{"formula": "Si: the Si(001) surface with 1 C, 1 O and 1 H added, structure 4b8d13", "xc": "PBEsol", "energy from the start [eV]": 0.53}
{"formula": "praseodymium orthogallate", "sg": "R-3c, rhombohedral", "case": "ion: O, by: vacancy, directions: 3", "xc": "PBEsol (on a learned potential's structures, which DFT didn't relax again where its forces were small, with any size correction from that potential's own relaxations)", "migration barrier for O by vacancies in all three directions [eV]": 0.43}
{"formula": "TlCdZrF7", "sg": "Cmcm", "xc": "DFT (r2SCAN)", "net moment [μB/atom]": 0.00}
{"formula": "Er2MgNi2", "sg": "P4/mbm", "xc": "DFT (r2SCAN)", "volume [Å³/atom]": 19.3}
{"formula": "MgTl", "sg": "R-3m, rhombohedral", "xc": "DFT (r2SCAN)", "theoretical band gap [eV]": 0.00, "expt.": "MgTl (Pm-3m): band gap 0 eV (a metal, no gap)"}
{"formula": "KLiSiF6", "sg": "P42/mmc, tetragonal", "xc": "DFT (r2SCAN)", "theoretical least direct gap [eV]": 8.84}
{"formula": "ordered RhSn0.5Ge0.5", "sg": "Pmmn, orthorhombic", "case": "spin polarisation off", "xc": "DFT (r2SCAN)", "density [g/cm³]": 9.61, "cohesive energy [eV/atom]": 5.05, "states at Fermi level [per eV per atom]": 0.287}
{"formula": "BaGaSn", "sg": "P63/mmc, hexagonal", "xc": "r2SCAN+rVV10", "energy of formation [eV/atom]": -0.69}